At the PET-OMat-S (machine-learned potential) level, Ca<sub>2</sub>Pt<sub>2</sub>In (Immm) shows a cell volume per atom of 23.1 Å³/atom.